DFT results

When MnAl2O4 spinel (Fd-3m) is calculated with r2SCAN+U, the average Bader volume of Mn is 11.3 Å3, the average Bader volume of Al is 3.3 Å3 and the average Bader volume of O is 12.8 Å3. We ran r2SCAN meta-GGA on Mn2Ni5Al (Fmmm) and found that its average Bader volume of Mn is 10.7 Å3, its average Bader volume of Ni is 12.9 Å3 and its average Bader volume of Al is 5.9 Å3. We ran r2SCAN meta-GGA on Ca2GaN (P2_1/m) and found that its average Bader volume of Ca is 14.8 Å3, its average Bader volume of Ga is 37.0 Å3 and its average Bader volume of N is 21.5 Å3. When NiRuSn4 (I4/mcm) is calculated with r2SCAN meta-GGA, the average Bader volume of Ni is 14.4 Å3, the average Bader volume of Ru is 18.4 Å3 and the average Bader volume of Sn is 20.9 Å3.